[Meep, on r2SCAN with the gap of HSE06] Ba3Cu2O5 (Immm, orthorhombic), gap: HSE06, wavelength: 277, period: 76, width: 23, height: 114: ER of the wire-grid polarizer (WGP) at 277 nm = 3.9 dB, WGP transmittance at 277 nm = 77 %
[DFT-r2SCAN] Mg5Ru (C2/m), (100) surface: work function = 3.2 eV
[DFT-HSE06] Ge7O16Zr (Immm, orthorhombic): volume = 10 Å3/atom
[AMSET without the carriers' screening of phonons (r2SCAN's bands fitted to HSE06's, with spin-orbit coupling)] CsP3Zn4 (P4/mmm, tetragonal): polar optical phonon (POP) fraction of intrinsic electron scattering at 900 K = 89 %, AMSET n-type PF_best/PF_worst at 900 K and the optimal doping for the best axis = 200.4, (S²σ)_max along the best-performing axis (n-type, T = 900 K, AMSET) = 8.4 μW/(cm K²), electrical conductivity at an electron concentration of 10¹⁹ cm⁻³ and 900 K (AMSET) = 35 S/cm, electron mobility at n = 10¹⁹ cm⁻³ and 900 K (AMSET) = 22 cm²/(V s)
[HSEsol] Ca2UO5 (P21/c): computed minimum direct energy gap = 4.19 eV, crystal density = 5.83 g/cm^3, energy relative to competing phases = 24 meV per atom; vs experiment: density 5.55 g/cm³ (294.65 K)
[Boltzmann equation in r2SCAN] Ag2BeGeO4 (I-4, tetragonal): wave-like tunneling fraction of the lattice thermal conductivity at 300 K from the Boltzmann transport equation with r2SCAN = 15.73 %, κ_L,max/κ_L,min at 300 K (r2SCAN, BTE) = 1.49, smallest principal value of the lattice thermal conductivity tensor at 300 K from the Boltzmann transport equation with r²SCAN = 1.31 W/m·K, mean relative phonon linewidth at 300 K (BTE, r2SCAN) = 4.18 %, isotropic average of the lattice thermal conductivity tensor at 300 K (Boltzmann transport, r2SCAN meta-GGA) = 1.73 W/m·K
[DFT-r2SCAN] NdNi2Sb2 (P4/nmm): average Ni 2p3/2 screening shift = -0.03 eV
[PBEsol, with the gap widened to HSE06's] wurtzite BeSe: electronic dielectric constant with a scissor shift to the HSE06 band gap = 5.5, ε_static (E_g widened to the HSE06 value) = 7.2
[DFT-r2SCAN] V2RuN (P63/mmc): shear modulus of elasticity = 143 GPa, elastic modulus (E) = 368 GPa
[r2SCAN+rVV10] mu-Nb6Co7 (R-3m), (01-12) surface: work function = 4.3 eV
[DFT-r2SCAN] Ni2P2O7 (C2/m): ΔE (1st peak − 1st inflection point) = 0.5 eV
[r2SCAN+U] NiO6Sb2Tc (C2/c, monoclinic): formation energy per atom = -1.4 eV per atom
[DFT-r2SCAN] Al2LaSi2 (P-3m1, trigonal), (0001)-oriented surface: specific surface energy = 0.9 J m-2
[G0W0 from r2SCAN, with spin-orbit coupling where it matters, at 300 K] Sn3SrTe4 (Pm, monoclinic), start: r²SCAN, carriers: holes: p-type DOS effective mass m_d* at the G₀W₀ level = 0.09 m_e
[DFT-r2SCAN] Al3CoCu (P3m1, trigonal), (0001)-oriented surface, without spin polarization: specific surface energy = 1.8 J m-2
[DFT-PBEsol] O6Os2Rb beta-pyrochlore: shear modulus of elasticity = 87 GPa, elastic modulus (E) = 216 GPa
[DFT-r2SCAN] ordered Sn0.25Ge0.25Si0.5 (I-42d, tetragonal): crystal density = 4.26 g/cm^3, energy relative to competing phases = 99 meV per atom, cohesive energy (E_coh) = 4.02 eV per atom
[AMSET without the carriers' screening of phonons (r2SCAN's bands fitted to HSE06's, with spin-orbit coupling)] AsInSe (Pnma, orthorhombic): AMSET thermopower at 900 K for 10¹⁹ cm⁻³ hole doping = 482 uV/K, hole POP scattering rate at 900 K (undoped crystal) = 176.2 per ps, Fröhlich scattering fraction for holes in the impurity-free crystal at 900 K = 76 %, σ (p = 10¹⁹ cm⁻³, 900 K, AMSET) = 13 S/cm
[DFT-r2SCAN] clinoenstatite-type GeMgO3: r2SCAN-BTE κ_l ∥ a at 300 K = 10.79 W/m·K, κ_L along b at 300 K (r2SCAN, phonon BTE) = 9.85 W/m·K, r2SCAN BTE lattice thermal conductivity along c at 300 K = 16.54 W/m·K, cutoff MFP giving half of the total lattice thermal conductivity at 300 K by the BTE with the r2SCAN meta-GGA = 76.6 nm, isotopically pure average lattice thermal conductivity at 300 K (r2SCAN, BTE) = 13.07 W/m·K, four-phonon scattering rate of heat-carrying phonons normalized to their total rate at 300 K (Boltzmann equation, r2SCAN functional) = 3.4 %
[B3LYP] Al5BO9 (Cmc21, orthorhombic): computed bandgap = 7.0 eV
[DFT-r2SCAN] B4Co11Lu3 (P6/mmm, hexagonal) (remark: the magnetic order is undecided): net magnetic moment μ = 0.6 μ_B/atom
[DFT-r2SCAN] NdCuTe2 (P21/c): formation energy per atom = -1.1 eV per atom
[DFT-r2SCAN] Au4In2Na (I4/mmm, tetragonal): formation energy per atom = -0.3 eV per atom
[r2SCAN+rVV10] Li4O5Ta (C2/m, monoclinic): shear modulus of elasticity = 65 GPa, elastic modulus (E) = 157 GPa
[a photodiode's simulation (drift-diffusion, with HSE06's gap and AMSET on r2SCAN's bands)] O5Te2 (P21, monoclinic): photodiode 3 dB bandwidth = 0.90 GHz, bandwidth-efficiency product = 0.90 GHz, saturation photocurrent density = 86.8 A/cm², quantum efficiency at a wavelength of 193 nm = 100 %
[HSE06, on the structure from r2SCAN+rVV10, of the electrons alone, at long wavelengths] S2Sb2Te (R-3m, rhombohedral): birefringence Δn calculated with HSE06 = 1.569, n (HSE06) = 4.391
[DFT-HSE06] Ruddlesden–Popper Ba3O7Zr2: computed bandgap = 4.7 eV
[r2SCAN+U] CoKO2 (P63/mmc, hexagonal): formation energy per atom = -1.4 eV per atom
[DFT-r2SCAN] cubic Laves phase Al2La (Fd-3m, cubic): shear modulus of elasticity = 48 GPa, elastic modulus (E) = 118 GPa
[r2SCAN+U] CrF6Ga (R-3, rhombohedral): volume = 12 Å3/atom
[r2SCAN+rVV10] ordered MgTe0.75Se0.25 (P-43m, cubic), (110)-oriented surface: specific surface energy = 0.5 J m-2
[G0W0 from r2SCAN] CrB-type BV: G0W0 electron lifetime at 2 eV = 8.3 fs, mean free path for inelastic scattering of 2 eV electrons at the G0W0 level = 2.12 nm, mean free path for inelastic scattering of 5 eV electrons at the G0W0 level = 0.5 nm, G0W0 hole lifetime at 2 eV = 10.2 fs, hole IMFP at 2 eV (G0W0) = 2.5 nm